DFT results

Compound	System	Functional	Remark	Electric quadrupole interaction constant C_Q(⁶⁷Zn) [MHz]	Asymmetry parameter of the nuclear quadrupole interaction
a-InGaZnO4 at a low density of 5.24 g/cm³	Zn atom (bonded to 4 O; 2.58 Å from the defect) at interstitial H (charge +1; as a hydroxyl; nearest metals Ga at 2.3 Å, Zn at 2.6 Å, In at 2.6 Å, Zn at 3.1 Å and Zn at 3.4 Å)	DFT-r2SCAN	such values missed their lab check; a learned potential made the glass	31.6	0.32